Calculations on Nb substituting for Si in α-quartz SiO2 (charge 0, spin 1/2, about C2 symmetry, nucleus: Nb with 4 O at 1.89 to 1.90 Å, part of the defect and with the most spin) with r²SCAN on HSE06 geometries (remark: not checked against measurements) yield an eQV_zz/h of the ⁹³Nb nucleus of -41.8 MHz.
With hybrid DFT (HSE06), we obtain for an interstitial Nb atom in diamond cubic Si (charge +2, spin 3/2, about Td symmetry, nucleus: Nb with 10 Si at 2.49 to 2.79 Å, part of the defect and with the most spin) (remark: not checked against measurements; sensitive to the k-mesh) an eQV_zz/h of the ⁹³Nb nucleus of 0.00 MHz.